Relaxed structures from a DFT study of Mg on Al's site next to Y on Al's site in Al2O3 (R-3c)

They can include metastable forms and reference structures, such as a clean host or a free molecule. Learned potentials proposed many of the starting structures, and made any amorphous part.

A periodic cell (Al74MgO114Y, charge +1, net moment 2 μB), relaxed in HSE06:
190
Lattice="4.7529 10.9763 -4.3267 7.1293 -9.6043 -4.3267 -11.8822 -1.372 -4.3267" pbc="T T T"
O -0.729 -1.482 -11.898
O 1.647 0.117 -11.905
O -0.913 1.376 -11.914
Al -0.003 0.001 -11.068
Al 0.004 -2.745 -10.571
Al -2.364 1.379 -10.577
Al 2.367 1.372 -10.584
O 0.723 -1.265 -9.752
O -1.463 -0.016 -9.756
O 5.492 1.25 -9.756
O 3.122 2.852 -9.752
O -1.651 -5.369 -9.718
O -3.839 -4.098 -9.716
O 0.906 -4.115 -9.722
O -1.646 -2.854 -9.729
O 3.105 -2.855 -9.734
O -4.028 -1.257 -9.739
O 5.479 -1.254 -9.738
O 3.3 0.003 -9.746
O -4.019 1.258 -9.74
O 0.722 1.256 -9.743
O -1.644 2.859 -9.735
O -3.821 4.117 -9.733
O 0.927 4.101 -9.733
O -1.651 5.385 -9.742
Al -4.765 -5.473 -8.882
Al -0.009 -5.491 -8.887
Al -2.381 -1.38 -8.895
Al 2.371 -1.376 -8.935
Al 7.138 -1.324 -8.897
Al -4.73 2.749 -8.886
Al -0.009 2.735 -8.856
Al 4.765 2.713 -8.936
Al -2.371 6.863 -8.894
Al -4.753 -8.221 -8.408
Al -2.384 -4.121 -8.4
Al 2.343 -4.123 -8.413
Al -4.741 0.007 -8.411
Al -0.023 -0.02 -8.444
Al 4.773 -0.026 -8.443
Al 9.517 0.006 -8.415
Al -2.36 4.128 -8.409
Al 2.369 4.116 -8.436
Al -4.759 8.225 -8.395
O -0.926 -9.603 -7.583
O -3.104 -8.345 -7.584
O -0.735 -6.759 -7.577
O -5.484 -6.746 -7.571
O -3.303 -5.491 -7.563
O 1.44 -5.498 -7.562
O -5.489 -4.227 -7.573
O -0.74 -4.244 -7.562
O 4.002 -4.218 -7.564
O 1.625 -2.656 -7.58
O -3.098 -2.637 -7.568
O 6.391 -2.604 -7.559
O -5.636 -1.385 -7.57
O -0.922 -1.388 -7.575
O 3.829 -1.382 -7.582
O 8.585 -1.343 -7.56
O 1.647 -0.161 -7.628
O -3.106 -0.127 -7.578
O 6.407 -0.102 -7.579
O -0.772 1.438 -7.619
O -5.47 1.492 -7.578
O 4.082 1.473 -7.607
O 8.794 1.491 -7.582
O -3.307 2.75 -7.585
O 1.542 2.685 -7.624
O 6.234 2.738 -7.583
O -5.471 4.008 -7.56
O 8.788 4.007 -7.574
O -0.709 4.051 -7.599
O -7.847 5.608 -7.556
O -3.101 5.604 -7.566
O 1.659 5.609 -7.58
O -5.667 6.855 -7.551
O -0.927 6.881 -7.579
O -3.106 8.125 -7.575
O 4.007 3.993 -7.525
Al 2.447 1.288 -6.879
Al -2.425 1.36 -6.763
Al 0.007 5.538 -6.753
Al -7.124 -6.859 -6.724
Al -2.381 -6.866 -6.737
Al 2.363 -6.861 -6.718
Al -4.739 -2.757 -6.728
Al -0.028 -2.773 -6.727
Al 4.75 -2.743 -6.722
Al 9.515 -2.695 -6.704
Al -7.105 1.384 -6.724
Al 7.168 1.358 -6.737
Al -4.749 5.49 -6.723
Al 4.762 5.513 -6.698
Al -2.375 9.608 -6.749
Al 2.384 -9.592 -6.26
Al 2.334 -1.462 -6.307
Al 4.883 2.761 -6.293
Al -2.376 6.864 -6.254
Al -4.754 -5.499 -6.241
Al -0.007 -5.502 -6.247
Al 4.729 -5.487 -6.241
Al -7.117 -1.368 -6.231
Al -2.367 -1.373 -6.249
Al 7.126 -1.368 -6.248
Al -4.753 2.743 -6.24
Al -9.529 2.78 -6.22
Al 7.141 6.843 -6.241
Al 2.372 6.886 -6.245
Y 0.059 2.664 -5.891
O 3.192 0.057 -5.576
O 3.145 2.813 -5.582
O 3.102 -8.116 -5.403
O 0.909 -6.868 -5.392
O 5.675 -6.856 -5.426
O -1.646 -5.613 -5.398
O 3.092 -5.599 -5.394
O 7.84 -5.585 -5.396
O -8.77 -4.012 -5.405
O -4.028 -4.012 -5.409
O 0.72 -4.036 -5.399
O 5.474 -4.001 -5.416
O -1.46 -2.758 -5.409
O 3.288 -2.754 -5.41
O -6.205 -2.741 -5.412
O 0.73 -1.558 -5.408
O -8.781 -1.48 -5.419
O -4.014 -1.491 -5.404
O 5.467 -1.469 -5.405
O -6.411 0.112 -5.389
O -1.601 0.132 -5.423
O 1.271 1.005 -5.382
O -3.89 1.318 -5.426
O -8.606 1.368 -5.446
O 5.679 1.373 -5.415
O -6.412 2.631 -5.41
O -1.94 2.649 -5.387
O -4.068 4.245 -5.395
O 5.509 4.238 -5.407
O 0.863 4.498 -5.373
O -1.453 5.495 -5.408
O 3.337 5.548 -5.386
O 0.716 6.849 -5.421
O 5.502 6.753 -5.39
O 3.106 8.358 -5.401
O 0.932 9.636 -5.411
Al 4.756 -8.227 -4.571
Al -2.384 -4.122 -4.565
Al 2.368 -4.126 -4.554
Al -9.505 -0.001 -4.565
Al -4.769 -0.02 -4.568
Al 0.023 -0.135 -4.503
Al 4.817 0.009 -4.506
Al -2.443 4.168 -4.539
Al 2.409 4.278 -4.476
Al 4.749 8.224 -4.544
Al 2.39 -6.856 -4.084
Al -0.002 -2.793 -4.078
Al -4.746 -2.741 -4.092
Al 4.743 -2.744 -4.081
Al -7.127 1.37 -4.085
Al -2.426 1.382 -4.093
Al 4.792 5.512 -4.07
Al 0.007 5.568 -4.079
Mg 2.337 1.33 -3.728
O -0.673 1.319 -3.374
O -3.103 -2.854 -3.25
O -5.475 -1.261 -3.251
O 4.014 -1.247 -3.256
O 4.153 1.266 -3.253
O 1.575 3.012 -3.294
O -0.926 4.13 -3.292
O 3.839 4.129 -3.255
O 1.645 -5.395 -3.232
O -0.922 -4.128 -3.234
O 3.831 -4.119 -3.244
O 1.645 -2.895 -3.231
O -0.767 -1.299 -3.246
O 1.369 -0.173 -3.154
O -3.295 0.006 -3.248
O -5.486 1.262 -3.235
O -3.128 2.865 -3.205
O 1.657 5.466 -3.198
Al -2.391 -1.371 -2.404
Al 2.38 -1.432 -2.368
Al -0.024 2.779 -2.392
Al 0.022 -0.048 -1.879
O -1.635 -0.091 -1.104
O 0.737 1.492 -1.121
O 0.922 -1.404 -1.025

A periodic cell (Al74MgO114Y, net moment 1 μB), relaxed in HSE06:
190
Lattice="4.7529 10.9763 -4.3267 7.1293 -9.6043 -4.3267 -11.8822 -1.372 -4.3267" pbc="T T T"
O -0.729 -1.481 -11.899
O 1.646 0.116 -11.903
O -0.919 1.376 -11.91
Al -0.003 0.004 -11.064
Al 0.001 -2.743 -10.576
Al -2.37 1.375 -10.574
Al 2.37 1.377 -10.581
O 0.724 -1.266 -9.75
O -1.463 -0.017 -9.755
O 3.302 0.004 -9.75
O 3.124 2.854 -9.759
O -1.652 -5.371 -9.722
O -3.839 -4.099 -9.718
O 0.905 -4.114 -9.729
O -1.647 -2.854 -9.732
O 3.102 -2.853 -9.735
O -4.027 -1.256 -9.738
O 5.478 -1.252 -9.736
O -4.021 1.259 -9.735
O 0.719 1.255 -9.748
O 5.487 1.259 -9.746
O -1.646 2.859 -9.735
O -3.828 4.116 -9.733
O 0.926 4.107 -9.738
O -1.655 5.386 -9.744
Al -4.76 -5.476 -8.884
Al -0.011 -5.493 -8.892
Al -2.38 -1.379 -8.896
Al 2.372 -1.366 -8.93
Al 7.134 -1.328 -8.894
Al -4.747 2.746 -8.891
Al 0 2.739 -8.856
Al 4.764 2.742 -8.903
Al -2.375 6.862 -8.894
Al -4.752 -8.223 -8.408
Al -2.382 -4.123 -8.407
Al 2.344 -4.12 -8.418
Al -4.746 0.004 -8.414
Al -0.01 -0.014 -8.434
Al 4.766 -0.011 -8.437
Al 9.513 0.009 -8.41
Al -2.365 4.123 -8.411
Al 2.389 4.111 -8.427
Al -4.758 8.23 -8.402
O -0.925 -9.603 -7.581
O -3.105 -8.343 -7.581
O -0.734 -6.756 -7.578
O -5.487 -6.748 -7.57
O -3.304 -5.49 -7.567
O 1.443 -5.494 -7.569
O -5.487 -4.23 -7.573
O -0.738 -4.242 -7.568
O 4.003 -4.218 -7.568
O 1.624 -2.655 -7.582
O -3.095 -2.64 -7.567
O 6.398 -2.61 -7.561
O -5.624 -1.394 -7.567
O -0.92 -1.386 -7.573
O 3.834 -1.385 -7.585
O 8.586 -1.346 -7.56
O -3.109 -0.129 -7.576
O 1.663 -0.148 -7.625
O 6.403 -0.103 -7.576
O -0.782 1.439 -7.623
O -5.473 1.488 -7.574
O 4.069 1.472 -7.6
O 8.784 1.491 -7.577
O -3.313 2.748 -7.584
O 1.523 2.691 -7.644
O 6.216 2.746 -7.568
O -5.479 4.007 -7.565
O 4.041 4.009 -7.588
O 8.785 4.006 -7.571
O -0.718 4.056 -7.602
O -7.848 5.609 -7.563
O -3.105 5.603 -7.568
O 1.66 5.61 -7.584
O -5.668 6.858 -7.557
O -0.927 6.879 -7.578
O -3.106 8.123 -7.572
Al 2.455 1.342 -6.81
Al -2.426 1.358 -6.76
Al -7.128 -6.861 -6.723
Al -2.381 -6.864 -6.733
Al 2.361 -6.86 -6.715
Al -4.737 -2.76 -6.726
Al -0.029 -2.774 -6.726
Al 4.754 -2.744 -6.724
Al 9.515 -2.709 -6.713
Al -7.113 1.373 -6.723
Al 7.135 1.378 -6.731
Al -4.754 5.489 -6.728
Al 0.008 5.535 -6.75
Al 4.758 5.486 -6.725
Al -2.377 9.611 -6.741
Al -0.006 -5.506 -6.25
Al 2.329 -1.458 -6.311
Al -9.533 2.776 -6.253
Al -2.377 6.864 -6.252
Al 2.378 -9.591 -6.25
Al -4.755 -5.501 -6.243
Al 4.733 -5.49 -6.243
Al -7.119 -1.367 -6.222
Al -2.368 -1.373 -6.248
Al 7.129 -1.364 -6.249
Al -4.757 2.74 -6.244
Al 4.754 2.758 -6.249
Al 7.134 6.849 -6.244
Al 2.377 6.872 -6.241
Y 0.064 2.668 -5.901
O 3.187 0.016 -5.56
O 3.09 2.663 -5.473
O 3.105 -8.119 -5.399
O 0.925 -6.866 -5.409
O 5.673 -6.857 -5.422
O -1.651 -5.605 -5.413
O 3.099 -5.6 -5.394
O 7.84 -5.584 -5.393
O -8.773 -4.01 -5.407
O -4.029 -4.012 -5.408
O 0.721 -4.042 -5.401
O 5.477 -4.003 -5.417
O -1.463 -2.76 -5.409
O 3.289 -2.761 -5.416
O -6.204 -2.743 -5.407
O 0.726 -1.573 -5.405
O -8.778 -1.488 -5.403
O -4.014 -1.493 -5.4
O 5.47 -1.474 -5.404
O -6.405 0.109 -5.376
O -1.613 0.126 -5.416
O 1.193 0.957 -5.421
O -3.892 1.319 -5.424
O -8.603 1.371 -5.439
O 5.673 1.37 -5.408
O -6.409 2.63 -5.408
O -1.936 2.645 -5.383
O -4.066 4.245 -5.399
O 5.489 4.23 -5.405
O 0.864 4.496 -5.377
O -1.452 5.494 -5.409
O 3.336 5.523 -5.4
O 0.718 6.849 -5.423
O 5.497 6.752 -5.397
O 3.105 8.354 -5.401
O 0.931 9.635 -5.406
Al 4.755 -8.229 -4.567
Al -2.383 -4.126 -4.565
Al 2.372 -4.129 -4.557
Al -9.505 0.003 -4.571
Al -4.768 -0.02 -4.56
Al 4.751 8.224 -4.553
Al 0.025 -0.136 -4.501
Al 4.821 0.005 -4.494
Al -2.439 4.168 -4.54
Al 2.45 4.16 -4.546
Al 2.382 -6.864 -4.077
Al 0 -2.796 -4.079
Al -4.746 -2.741 -4.088
Al 4.744 -2.748 -4.083
Al -7.128 1.37 -4.084
Al -2.426 1.379 -4.089
Al 4.774 5.504 -4.082
Al 0.035 5.555 -4.075
Mg 2.404 1.389 -3.898
O -0.69 1.308 -3.352
O 1.56 2.993 -3.276
O -0.927 4.126 -3.291
O 1.653 -5.388 -3.235
O -0.922 -4.127 -3.238
O 3.833 -4.12 -3.245
O -3.102 -2.853 -3.249
O 1.649 -2.886 -3.235
O -5.476 -1.263 -3.243
O -0.755 -1.299 -3.243
O 4.023 -1.262 -3.25
O 1.397 -0.121 -3.166
O -3.297 0.003 -3.243
O 4.162 1.23 -3.209
O -5.484 1.261 -3.233
O -3.13 2.864 -3.206
O 3.842 4.12 -3.248
O 1.67 5.451 -3.207
Al -2.385 -1.373 -2.399
Al 2.38 -1.408 -2.381
Al -0.017 2.771 -2.39
Al 0.03 -0.03 -1.893
O -1.633 -0.094 -1.101
O 0.728 1.493 -1.1
O 0.921 -1.397 -1.037

A periodic cell (Al74MgO114Y, charge -1), relaxed in HSE06:
190
Lattice="4.7529 10.9763 -4.3267 7.1293 -9.6043 -4.3267 -11.8822 -1.372 -4.3267" pbc="T T T"
O -0.731 -1.485 -11.879
O 1.647 0.113 -11.887
O -0.921 1.373 -11.89
Al 0 0.001 -11.057
Al 0.003 -2.745 -10.572
Al -2.375 1.374 -10.576
Al 2.378 1.374 -10.58
O 3.107 -2.857 -9.751
O -4.021 -1.263 -9.751
O 3.111 2.861 -9.754
O 0.917 4.126 -9.759
O -1.654 -5.368 -9.733
O -3.832 -4.104 -9.727
O 0.919 -4.124 -9.739
O -1.643 -2.845 -9.72
O 0.724 -1.259 -9.726
O 5.478 -1.258 -9.737
O -1.451 0.002 -9.728
O 3.288 -0.002 -9.728
O -4.022 1.264 -9.741
O 0.727 1.257 -9.735
O 5.479 1.255 -9.736
O -1.641 2.855 -9.729
O -3.823 4.115 -9.733
O -1.649 5.379 -9.735
Al -4.751 -5.484 -8.89
Al -0.007 -5.489 -8.896
Al -2.386 -1.359 -8.9
Al 2.373 -1.385 -8.902
Al 7.128 -1.361 -8.892
Al -4.745 2.744 -8.892
Al 4.75 2.739 -8.897
Al 0.021 2.752 -8.911
Al -2.382 6.862 -8.895
Al -4.753 -8.228 -8.414
Al -2.377 -4.117 -8.419
Al 2.384 -4.135 -8.429
Al -4.777 -0.008 -8.423
Al 0.005 0.007 -8.414
Al 4.75 0.001 -8.416
Al 9.51 0.001 -8.408
Al -2.376 4.123 -8.422
Al 2.391 4.135 -8.431
Al -4.759 8.234 -8.406
O -0.925 -9.605 -7.564
O -3.107 -8.345 -7.569
O -0.735 -6.753 -7.574
O -5.481 -6.748 -7.561
O -3.298 -5.48 -7.574
O 1.453 -5.5 -7.582
O -5.484 -4.237 -7.573
O -0.73 -4.239 -7.577
O 4.027 -4.229 -7.578
O 1.667 -2.66 -7.62
O -3.104 -2.638 -7.57
O 6.409 -2.628 -7.576
O -5.643 -1.404 -7.582
O 3.846 -1.395 -7.596
O 8.582 -1.358 -7.562
O -3.131 -0.117 -7.614
O 6.398 -0.111 -7.577
O -5.471 1.496 -7.577
O 4.039 1.49 -7.59
O 8.783 1.484 -7.568
O 6.222 2.739 -7.574
O -3.3 2.758 -7.577
O 1.464 2.782 -7.645
O -5.48 4.013 -7.57
O -0.729 4.032 -7.583
O 4.051 4.022 -7.609
O 8.782 4.002 -7.565
O -7.851 5.604 -7.56
O -3.102 5.601 -7.577
O 1.647 5.611 -7.582
O -5.672 6.861 -7.556
O -0.927 6.87 -7.577
O -3.108 8.119 -7.564
O -0.903 -1.356 -7.518
O 1.629 -0.108 -7.528
O -0.739 1.478 -7.549
Al -7.126 -6.861 -6.732
Al -2.388 -6.861 -6.739
Al 2.368 -6.861 -6.724
Al -4.77 -2.759 -6.732
Al 0.034 -2.802 -6.735
Al 4.777 -2.762 -6.733
Al 9.506 -2.729 -6.731
Al -7.119 1.375 -6.728
Al -2.433 1.376 -6.739
Al 2.417 1.444 -6.695
Al 7.136 1.366 -6.732
Al -4.749 5.495 -6.734
Al 0.005 5.527 -6.731
Al 4.758 5.478 -6.724
Al -2.379 9.604 -6.731
Al -4.757 -5.488 -6.255
Al -0.008 -5.531 -6.251
Al -2.439 -1.408 -6.274
Al 2.457 -1.413 -6.287
Al -9.524 2.757 -6.259
Al -4.779 2.768 -6.25
Al -0.008 2.843 -6.299
Al 4.792 2.761 -6.257
Al -2.379 6.866 -6.253
Al 2.372 -9.604 -6.247
Al 4.751 -5.487 -6.246
Al -7.116 -1.36 -6.249
Al 7.127 -1.369 -6.249
Al 2.38 6.857 -6.24
Al 7.131 6.851 -6.248
O 3.112 0.077 -5.454
O 1.037 1.669 -5.504
O 3.199 2.72 -5.46
O 3.111 -8.125 -5.403
O 0.929 -6.885 -5.416
O 5.665 -6.839 -5.382
O -1.661 -5.597 -5.419
O 3.106 -5.609 -5.405
O 7.85 -5.582 -5.38
O 0.716 -4.112 -5.389
O -8.777 -4.016 -5.401
O -4.029 -4.005 -5.414
O 5.496 -4.009 -5.412
O -6.218 -2.752 -5.41
O 3.335 -2.786 -5.421
O -1.448 -2.738 -5.404
O 0.883 -1.769 -5.448
O -8.757 -1.493 -5.376
O -4.061 -1.499 -5.409
O 5.482 -1.486 -5.413
O -6.392 0.116 -5.378
O -1.937 0.121 -5.445
O -8.589 1.371 -5.409
O -3.904 1.43 -5.39
O 5.688 1.365 -5.418
O -6.418 2.64 -5.41
O -1.65 2.633 -5.409
O -4.02 4.238 -5.414
O 5.506 4.242 -5.413
O 0.727 4.298 -5.427
O -1.46 5.501 -5.413
O 3.304 5.493 -5.404
O 5.482 6.747 -5.401
O 0.722 6.779 -5.418
O 3.087 8.326 -5.374
O 0.917 9.608 -5.403
Y 0.049 0.018 -4.83
Al 4.762 -8.235 -4.568
Al -2.383 -4.11 -4.564
Al 2.377 -4.133 -4.568
Al -9.511 -0.003 -4.577
Al -4.758 0.008 -4.562
Al 4.728 0.006 -4.564
Al -2.367 4.125 -4.566
Al 2.38 4.098 -4.576
Al 4.749 8.226 -4.556
Al 2.384 -6.868 -4.085
Al 0.011 -2.808 -4.054
Al -4.761 -2.737 -4.09
Al 4.751 -2.747 -4.092
Al -7.134 1.365 -4.088
Al -2.432 1.394 -4.061
Al 0.016 5.497 -4.088
Al 4.748 5.487 -4.085
Mg 2.43 1.42 -3.987
O 1.654 5.432 -3.25
O 1.661 -5.394 -3.233
O -0.929 -4.142 -3.235
O 3.841 -4.126 -3.247
O -3.114 -2.858 -3.246
O 1.661 -2.893 -3.226
O -0.751 -1.364 -3.174
O -5.488 -1.264 -3.24
O 4.026 -1.275 -3.244
O -3.321 -0.001 -3.23
O 4.165 1.241 -3.202
O -5.491 1.261 -3.229
O -0.81 1.304 -3.17
O -3.123 2.875 -3.238
O 1.604 2.987 -3.206
O -0.932 4.134 -3.246
O 3.84 4.124 -3.237
O 1.456 -0.051 -3.116
Al -2.384 -1.385 -2.389
Al 2.384 -1.385 -2.38
Al -0.009 2.76 -2.395
Al 0.007 -0.023 -1.936
O -1.648 -0.124 -1.066
O 0.718 1.491 -1.067
O 0.921 -1.39 -1.033

A periodic cell (Al74MgO114Y, charge +1, net moment 2 μB), relaxed in DD-r2SCAN (32.2% exact exchange):
190
Lattice="4.7188 10.8976 -4.2966 7.0782 -9.5354 -4.2966 -11.797 -1.3622 -4.2966" pbc="T T T"
O -0.725 -1.471 -11.818
O 1.633 0.116 -11.822
O -0.905 1.366 -11.831
Al -0.004 0.001 -10.99
Al 0.002 -2.726 -10.503
Al -2.346 1.371 -10.504
Al 2.349 1.365 -10.51
O -1.642 -5.33 -9.65
O 0.896 -4.086 -9.66
O -1.635 -2.832 -9.663
O 3.082 -2.835 -9.67
O 0.717 -1.257 -9.688
O -4 -1.247 -9.672
O 5.437 -1.244 -9.67
O -1.453 -0.015 -9.688
O 3.273 0.004 -9.677
O 5.447 1.246 -9.685
O -3.989 1.251 -9.674
O 0.719 1.25 -9.668
O -1.63 2.838 -9.665
O 3.098 2.83 -9.684
O -3.794 4.087 -9.666
O 0.922 4.071 -9.658
O -1.639 5.347 -9.673
O -3.814 -4.067 -9.647
Al 2.352 -1.368 -8.879
Al 4.728 2.71 -8.871
Al -0.011 -5.452 -8.827
Al -4.732 -5.432 -8.817
Al -2.365 -1.37 -8.833
Al 7.084 -1.311 -8.835
Al -4.697 2.731 -8.827
Al -0.008 2.719 -8.781
Al -2.355 6.813 -8.832
Al 2.324 -4.097 -8.361
Al -4.704 0.012 -8.356
Al -0.027 -0.021 -8.387
Al 4.736 -0.02 -8.385
Al 9.448 0.007 -8.36
Al -2.342 4.097 -8.35
Al 2.369 4.087 -8.37
Al -4.72 -8.161 -8.348
Al -2.37 -4.091 -8.342
Al -4.727 8.166 -8.339
O 1.63 -0.174 -7.578
O -0.761 1.428 -7.56
O -0.92 -9.534 -7.531
O -3.084 -8.284 -7.53
O -5.446 -6.698 -7.516
O -0.733 -6.712 -7.526
O -3.281 -5.452 -7.509
O 1.429 -5.459 -7.515
O -5.452 -4.195 -7.52
O -0.738 -4.215 -7.512
O 3.971 -4.187 -7.515
O -3.078 -2.618 -7.516
O 1.608 -2.646 -7.533
O 6.343 -2.584 -7.508
O -5.595 -1.371 -7.516
O -0.917 -1.379 -7.524
O 3.799 -1.373 -7.528
O 8.522 -1.331 -7.508
O -3.084 -0.124 -7.526
O 6.357 -0.099 -7.527
O -5.435 1.481 -7.528
O 4.041 1.462 -7.542
O 8.732 1.479 -7.53
O -3.285 2.729 -7.535
O 1.548 2.673 -7.541
O 6.196 2.715 -7.536
O -5.434 3.979 -7.512
O -0.704 4.021 -7.542
O 4.002 3.965 -7.495
O 8.727 3.98 -7.522
O -7.794 5.567 -7.508
O -3.08 5.562 -7.515
O 1.65 5.57 -7.528
O -5.627 6.805 -7.502
O -0.92 6.831 -7.527
O -3.086 8.068 -7.523
Al 2.409 1.257 -6.831
Al -7.074 -6.809 -6.675
Al -2.365 -6.816 -6.685
Al 2.343 -6.813 -6.674
Al -0.034 -2.757 -6.682
Al -4.706 -2.737 -6.679
Al 4.717 -2.724 -6.676
Al 9.446 -2.671 -6.655
Al 7.117 1.349 -6.691
Al -7.058 1.375 -6.68
Al -2.406 1.353 -6.716
Al -4.717 5.449 -6.679
Al 0.009 5.495 -6.707
Al 4.727 5.465 -6.668
Al -2.36 9.54 -6.7
Al 2.309 -1.475 -6.275
Al 4.849 2.75 -6.269
Al 2.363 -9.522 -6.216
Al -4.719 -5.462 -6.195
Al -0.007 -5.464 -6.207
Al 4.692 -5.447 -6.2
Al -7.07 -1.359 -6.188
Al -2.352 -1.36 -6.206
Al 7.075 -1.358 -6.206
Al -4.722 2.721 -6.2
Al -9.465 2.762 -6.171
Al -2.359 6.815 -6.213
Al 2.355 6.837 -6.206
Al 7.088 6.793 -6.201
Y 0.059 2.64 -5.813
O 3.201 0.026 -5.558
O 3.126 2.783 -5.494
O 3.083 -8.059 -5.368
O 0.91 -6.818 -5.367
O 5.633 -6.806 -5.389
O -1.634 -5.57 -5.366
O 3.072 -5.558 -5.359
O 7.781 -5.543 -5.356
O -8.708 -3.984 -5.369
O -4 -3.984 -5.371
O 0.714 -4.01 -5.364
O 5.436 -3.973 -5.381
O -6.163 -2.721 -5.375
O -1.453 -2.738 -5.374
O 3.263 -2.739 -5.375
O 0.726 -1.553 -5.374
O -8.719 -1.469 -5.383
O -3.987 -1.48 -5.368
O 5.429 -1.458 -5.367
O -6.37 0.11 -5.357
O -1.589 0.133 -5.388
O -3.869 1.306 -5.391
O -8.549 1.357 -5.411
O 5.635 1.369 -5.381
O -6.369 2.612 -5.375
O -1.939 2.631 -5.352
O -4.042 4.214 -5.36
O 5.469 4.206 -5.373
O -1.444 5.455 -5.371
O 3.312 5.503 -5.354
O 5.461 6.704 -5.358
O 0.71 6.805 -5.385
O 3.083 8.299 -5.366
O 0.923 9.569 -5.374
O 1.273 0.986 -5.346
O 0.864 4.474 -5.336
Al 4.722 -8.169 -4.539
Al -2.367 -4.093 -4.535
Al 2.35 -4.1 -4.522
Al 0.033 -0.13 -4.483
Al -9.44 -0.001 -4.532
Al -4.739 -0.02 -4.536
Al 4.798 0.009 -4.468
Al -2.431 4.138 -4.509
Al 4.713 8.164 -4.516
Al 2.384 4.268 -4.427
Al 2.376 -6.808 -4.061
Al -0.003 -2.772 -4.053
Al -4.713 -2.721 -4.063
Al 4.708 -2.725 -4.054
Al -7.079 1.36 -4.059
Al -2.412 1.371 -4.067
Al 0.002 5.533 -4.055
Al 4.758 5.474 -4.051
Mg 2.3 1.328 -3.69
O -0.666 1.316 -3.358
O 1.554 2.999 -3.27
O -0.92 4.099 -3.275
O 1.638 -5.356 -3.213
O -0.915 -4.097 -3.216
O 3.805 -4.088 -3.222
O 1.633 -2.874 -3.211
O -3.082 -2.831 -3.229
O -5.439 -1.252 -3.228
O -0.761 -1.286 -3.229
O 3.986 -1.237 -3.234
O -3.273 0.006 -3.227
O -5.45 1.251 -3.216
O 4.113 1.261 -3.244
O -3.108 2.843 -3.184
O 3.809 4.103 -3.232
O 1.638 5.434 -3.171
O 1.361 -0.177 -3.134
Al -2.374 -1.36 -2.39
Al 2.363 -1.424 -2.352
Al -0.028 2.761 -2.371
Al 0.02 -0.05 -1.873
O -1.623 -0.089 -1.099
O 0.731 1.479 -1.117
O 0.914 -1.394 -1.02
